Simulation summary

compound, case, theory, remark, "core-level Cl 2p3/2 binding energy (from the vacuum level of the adsorbate-free surface, calibrated to one measured line) [eV]"
AlN(0001) with 75% OH and 25% H2O on the top-layer Al sites, "Cl atom (no bond to the surface; accepting 3 H bonds from O) of reacted SiH2Cl2 (split into ClH2Si (on O) and Cl (with no bond to the surface)), at a coverage of 1.00/nm²", r2SCAN ΔSCF on r2SCAN+rVV10 geometries, "its lab check passed, but had no case like this; the slab has an unscreened polarization field; the surface is metastable, as it has a lower form; the slab's own field lowers the top's lines by roughly 0.55 eV against the substrate's; other products may be lower", 202.33